Simulation summary

| crystal | case | method | remark | nuclear quadrupole coupling constant C_Q of ¹⁷O [MHz] |
|---|---|---|---|---|
| amorphous-phase InGaZnO4 | O atom (bonded to 2 In and 2 Zn; 3.93 Å from the defect) at an O vacancy (charge +2; the missing O was bonded to 2 Ga and 1 Zn; nearest metals Zn at 1.6 Å, Ga at 2.3 Å, Ga at 2.3 Å, Ga at 2.6 Å and Ga at 3.2 Å) | LAK on r2SCAN geometries | such values missed their lab check; a learned potential made the glass | 3.20 |